dissociation of adsorbed H2O into adsorbed OH and H on Ru(0001) at an EtCp precoverage of 1.9 nm⁻², simulation cell of 1.59 nm² in the surface plane
functional: optB88-vdW//rev-vdW-DF2
remark: the same calculation in rev-vdW-DF2 missed its lab check on clean surfaces' barriers; any barrier to entering the layer is left out
transition-state energy referenced to the vapor-phase reactant: 0.13 eV

surface reaction N2H4(ads) → 2 NH2(ads) on Mo(110) with (CH3)3CN preadsorbed at a coverage of 1.7 nm⁻², simulation cell of 1.75 nm² in the surface plane
functional: optB88-vdW//rev-vdW-DF2
remark: the same calculation in rev-vdW-DF2 missed its lab check on clean surfaces' barriers; any barrier to entering the layer is left out
transition-state energy referenced to the vapor-phase reactant: -1.44 eV

HCOOH* → COOH* + H* on Rh(111) already carrying 3.0 × 10¹⁴ CH2CHCH2/cm², simulation cell of 1.01 nm² in the surface plane
functional: rev-vdW-DF2
remark: this method missed its lab check on clean surfaces' barriers; any barrier to entering the layer is left out
transition-state energy referenced to the vapor-phase reactant: -0.27 eV